[MACE-MPA-0 (machine-learned potential)] Li2BaSnO4 (I-42m): shear modulus (Hill average) = 29.48 GPa, Young's modulus (Hill average) = 77.10 GPa, elastic constant C11 = 121.8 GPa, elastic constant C12 = 50.28 GPa, elastic constant C13 = 44.52 GPa, elastic constant C33 = 88.30 GPa
[MACE-MPA-0 (machine-learned potential)] FeSb2O6 (P-31c): shear modulus (Hill average) = 77.40 GPa, Young's modulus (Hill average) = 201.1 GPa, highest zone-centre vibration of the computed cell = 654.6 cm⁻¹, energy relative to the P-31m order with 67% unlike pairs = 57.33 meV/atom, Poisson's ratio (Hill average) = 0.299, longitudinal speed of sound in a polycrystal = 6.579 km/s